rigid-ion Morse (force field) predicts that tetragonal BaSrTi2O6 in P4mm (ε_biax = -0.8% in the (001) plane) (remark: doubtful) has an E_strain of 1.166 meV atom⁻¹ and a mean in-plane stress (negative in compression) of -1.915 GPa.

DFT-PBEsol predicts that hexagonal YTa7O19 in P-6c2 (+1.5% biaxial strain parallel to (0001), zero out-of-plane strain) has an E_strain of 8.193 meV atom⁻¹ and a mean in-plane stress (negative in compression) of 6.868 GPa.

HSE12s predicts that monoclinic CsCuAs in C2/m (ε_biax = -1% in the (100) plane) (remark: doubtful: the k-mesh, or the interpolation on it, may be too coarse) has an E_strain of 1.330 meV atom⁻¹ and a mean in-plane stress (negative in compression) of -0.647 GPa.

PET-OMat-S (machine-learned potential) predicts that tetragonal Rh6CuNiAl4 in I4/mmm (ε_biax = -2.4% in the (001) plane) has an E_strain of 13.19 meV atom⁻¹ and a mean in-plane stress (negative in compression) of -6.483 GPa.

Stillinger-Weber (force field) gives CdZn4S2Se3 in Imm2 (-1% biaxial strain in the (100) plane) an E_strain of 1.748 meV atom⁻¹ and a mean in-plane stress (negative in compression) of -1.244 GPa.

r2SCAN+rVV10 predicts that orthorhombic Li2Si3O7 in Pbcm (+1.6% axial strain along [100] at fixed cross-section) has an E_strain of 1.098 meV atom⁻¹ and a uniaxial stress (tension positive) of 1.839 GPa.

PET-OMAD-S (machine-learned potential) gives epsilon-Cu3Sn in Pmmn (+2.4% uniaxial strain along [010], other dimensions held) an E_strain of 3.831 meV atom⁻¹ and a uniaxial stress (tension positive) of 3.507 GPa.

non-SCC DFTB (tight binding) gives orthorhombic tridymite (SiO2) in C2221 (ε_biax = +2.4% in the (010) plane) an E_strain of 1.251 meV atom⁻¹ and a mean in-plane stress (negative in compression) of 0.569 GPa.